formula  space group  system  theory  remark  result
K2PtCl6-type WRb₂Cl₆  -  -3% biaxial strain parallel to (111), zero out-of-plane strain  optB86b-vdW  -  DOS within ~0.2 eV of EF 1.066 states/eV per atom
rhombohedral IrCoPb₃O₆  R3̄c, rhombohedral  -  PBE+U  -  net magnetic moment μ 0.00 μB/atom
hexagonal Co₂Ru₄WMo  P6̄m2, hexagonal  +2% biaxial strain parallel to (0001), zero out-of-plane strain  PBE  -  net magnetic moment μ 0.41 μB/atom
trigonal AlGaN₂  P3m1, trigonal  -  PBEsol  -  a 3.147 Å; lattice parameter c 5.098 Å; ρ_calc 4.738 g/cm3; mean NN distance 1.909 Å
tetragonal NbZrN₂  P4/mmm, tetragonal  +1.2% (001) biaxial strain  PBE  doubtful  strain energy 5.972 meV/atom
Hg2SSe  Amm2  -  rVV10  -  ρ_calc 8.558 g/cm3; mean NN distance 2.724 Å; a 3.910 Å; unit-cell edge length b 3.779 Å; lattice parameter c 13.45 Å; mean Hg-site bond distance (CN = 5) 2.842 Å
Mn2CoNiSb2  R3m  -1.6% biaxial strain in the (11-20) plane  PBE  -  highest spin magnetic moment among all atomic sites 3.457 μB; strain energy 5.567 meV/atom; mean in-plane normal stress in the tension-positive convention -3.376 GPa
Pb4SSe3  I4/mmm  +1.5% uniaxial strain along [001]  PBEsol  -  a 6.048 Å; lattice parameter c 24.59 Å; ρ_calc 8.106 g/cm3; mean NN distance 3.011 Å; distance from selenium to the closest atom in its first coordination shell 3.024 Å; maximum first-shell bond length around selenium 3.175 Å